First-principles data

According to LAK, monoclinic Sb4AlGaN6 in #8 has a hole effective mass (harmonic mean over directions) of 1.778 m0.

According to DFT-PBE, a sheet of Mo4Se7S (+2% biaxial strain in its plane) (remark: doubtful) has a hole effective mass (harmonic mean over directions) of 0.587 m0.

According to DFT-PBE, monoclinic NBT (NaBiTi2O6) in #12 (remark: doubtful) has a hole effective mass (harmonic mean over directions) of 1.294 m0.

According to DFT-r2SCAN, orthorhombic Pb3HfZr2S9 in #65 (remark: doubtful) has a hole effective mass (harmonic mean over directions) of 0.801 m0.

According to RPBE, tetragonal BaSrHf2O6 in #123 (remark: doubtful) has a hole effective mass (harmonic mean over directions) of 1.285 m0.

According to DFT-PBEsol, Mg7PbSe6Te2 in Amm2 (-1.2% uniaxial strain along [001]) has a hole effective mass (harmonic mean over directions) of 2.172 m0, a strain energy E_s of 0.231 meV/atom and a uniaxial stress (tension positive) of -0.207 GPa.

According to DFT-PBEsol, tetragonal W3MoO12 in #107 (remark: doubtful) has a hole effective mass (harmonic mean over directions) of 1.621 m0.

According to PBE+D3(BJ), trigonal Al3B3N5P in #156 has a hole effective mass (harmonic mean over directions) of 0.509 m0, an elastic stiffness constant C11 of 333.1 GPa, an elastic stiffness constant C12 of 238.3 GPa, an elastic stiffness constant C13 of -15.42 GPa and an elastic stiffness constant C33 of 18.56 GPa.

At the DFT-PBEsol level, spinel Y2CdS4 in Fd-3m (-3% biaxial strain in the (001) plane) shows a hole effective mass (harmonic mean over directions) of 0.488 m0, a strain energy E_s of 10.39 meV/atom and a mean biaxial stress (tension positive) of -2.276 GPa.

According to BLYP, monoclinic InGaAl2N4 in #6 has a hole effective mass (harmonic mean over directions) of 0.522 m0.

According to PBEsol+D3, trigonal AlInGa2O6 in #164 (biaxial ε_∥ = +0.5%, (0001) plane) (remark: doubtful) has a hole effective mass (harmonic mean over directions) of 1.865 m0.

At the DFT-PBE level, rhombohedral Hf2Si3C5 in #160 ((0001) in-plane biaxial strain of +3%, no out-of-plane cell relaxation) shows a hole effective mass (harmonic mean over directions) of 0.628 m0, a strain energy E_s of 26.38 meV/atom and a mean biaxial stress (tension positive) of 10.44 GPa.